Computed values

PBEsol on HSE06 geometries gives a Si dangling bond (backed by three Si, a centre of the Pb family) (charge -1; 0.6 Å into the Si from the interface; nearest its centre are Si at 0.0 Å, Si at 2.3 Å and Si at 2.4 Å) in a stack of (110)Si/SiO2 structure (remark: atoms' shifts narrowly missed their lab check; one small model of the interface) an initial-state ΔBE(Si 2p) due to the defect (avg. of 2 atoms, 3.8 Å from defect center) of -0.38 eV, an initial-state ΔBE(O 1s) due to the defect (avg. of 2 atoms, 3.8 Å from defect center) of -0.35 eV, a defect-induced initial-state ΔE_B(Si 2p) for one atom at a distance of 3.9 Å from the defect center of -0.35 eV, an initial-state ΔBE(O 1s) due to the defect (avg. of 2 atoms, 3.9 Å from defect center) of -0.33 eV and an initial-state ΔBE(Si 2p) due to the defect (avg. of 3 atoms, 4.1 Å from defect center) of -0.40 eV.